## Ca₄Ag₃Ge in R-3m, Ge_Ca⁰ (8-fold site), 32-atom cell, chemical potentials of the pure elements
MACE-MPA-0 (machine-learned potential) results
formation energy: 1.28 eV

## RuPt in R-3m, (11-20) surface, 4.1 Å film
PBEsol results
calculated band gap: 0.00 eV